1. IrCo3Al4 [P4/mmm], neutral Ir vacancy, 32-atom cell, from the pure elements: PBEsol defect formation energy 2.0 eV
2. MgCd<sub>4</sub>Zn<sub>3</sub>S<sub>8</sub> [Cm], neutral sulfur vacancy defect (VS) (site 8 of 8), 32-atom cell, from the pure elements: HSE06 defect formation energy 3.1 eV
3. KLiMgO<sub>2</sub> [C2/m], neutral lithium on the potassium site (LiK), 30-atom cell, from the pure elements: HSE06 (remark: doubtful: it includes the strain energy of another functional's geometry) defect formation energy -0.3 eV
4. Sn2BiSbSe5 [Cm], neutral Sn-on-Bi antisite, 36-atom cell, from the pure elements: optB88-vdW (remark: doubtful: it includes the strain energy of another functional's geometry) defect formation energy -0.1 eV
5. ZrP<sub>2</sub>O<sub>6</sub>F<sub>2</sub>, neutral oxygen vacancy defect (VO) in a sheet, 33-atom cell, from the pure elements: SevenNet-l3i5 (machine-learned potential) defect formation energy 4.5 eV
6. SrCaZn2Si2 [P-3m1], neutral Ca vacancy, 24-atom cell, from the pure elements: r²SCAN+SOC defect formation energy 3.6 eV
7. Y<sub>2</sub>Pd<sub>6</sub>B [Fm-3m], neutral palladium on the yttrium site (PdY), 36-atom cell, from the pure elements: r²SCAN defect formation energy 2.2 eV
8. TaFe4Zn [F-43m], neutral Zn vacancy, 24-atom cell, from the pure elements: PBEsol defect formation energy 2.7 eV
9. Mg<sub>2</sub>Rh<sub>3</sub>Si [Cmmm], neutral magnesium vacancy defect (VMg) (next to 6 Mg and 8 Rh), 36-atom cell, from the pure elements: PET-OMAD-S (machine-learned potential) defect formation energy 3.0 eV
10. InBr [Cmcm], neutral Br vacancy, 24-atom cell, Br-rich: r²SCAN (remark: doubtful: it includes the strain energy of another functional's geometry) defect formation energy 2.9 eV
11. HfZrTiPd<sub>4</sub>As<sub>4</sub> [P1], neutral arsenic vacancy defect (VAs) (next to 4 Pd, 2 Ti and 2 Zr), 33-atom cell, from the pure elements: r²SCAN+SOC (remark: doubtful: it includes the strain energy of another functional's geometry) defect formation energy 3.1 eV
12. Ag2In [P-6m2], neutral In vacancy (site 3 of 3), 48-atom cell, Ag-rich: PET-MAD-S 1.6 (machine-learned potential) defect formation energy 0.5 eV